Calculated properties

compound  system  method  remark  C_Q(¹⁷O) [MHz]
a-InGaZnO₄ at a low density of 5.53 g/cm³  O atom (bonded to 2 In and 1 Ga; 3.83 Å from the defect) at an O vacancy (charge +2; the missing O was bonded to 2 In, 1 Ga and 1 Zn; nearest metals Ga at 2.0 Å, Zn at 2.0 Å, In at 2.2 Å, In at 2.7 Å and In at 2.8 Å)  LAK on r2SCAN geometries  such values missed their lab check; a learned potential made the glass  4.18